First-principles data

compound, case, method, atomic charge of the reacting Hf atom at the transition state from Bader analysis [e], atomic charge of the reacting O atom at the transition state from Bader analysis [e], atomic charge of the reacting S atom at the transition state from Bader analysis [e], atomic charge of the reacting F atom at the transition state from Bader analysis [e]
bare m-HfO2(-111) surface, "ligand transfer O* + SOF2 → O-SOF* + F*, which hands F to a top Hf atom (originally bonded to 6 O), 1.31 nm² slab cell", r2SCAN+rVV10, 2.76, -1.24, 2.35, -0.65